revPBE+D3(BJ) predicts that wurtzite InP has an elastic stiffness constant C33 of 131.7 GPa and an elastic stiffness constant C44 of 24.83 GPa.
PBEsol gives tetragonal Cu2Mn2AsSb (space group No. 99) a total magnetic moment per atom of 0.04 Bohr magnetons per atom.